Computed values

two-atom system of uncharged Cu and Mo in free space, lowest electronic state found, relative to the separated-atom limit; scalar-relativistic PBE0 (remark: not checked against measurements); V(r = 0.3 Å): 7818.4 eV; V(r = 0.35 Å): 5254.7 eV; V(r = 0.4 Å): 3646.0 eV; V(r = 0.45 Å): 2595.9 eV; V(r = 0.5 Å): 1905.0 eV; V(r = 0.6 Å): 1031.5 eV